DFT results

SrCa (Pmmm) (3 + 3 superlattice) was studied in PET-OMat-S (machine-learned potential), where its volume per atom equals 48 A^3/atom.